formula; method; remark; result
single Mo adatom on W(110) with In in a quarter of its top layer; r2SCAN+rVV10; "not checked against measurements; the added element's arrangement is assumed"; "hopping diffusion barrier in the easiest direction 2.006 eV; barrier for exchange with a surface atom 2.489 eV"
a single Ti adatom on monolayer 1T-HfS2; r2SCAN+rVV10; "this method missed its lab check on barriers; may depend on the cell and k-mesh"; hopping diffusion barrier in the easiest direction 1.045 eV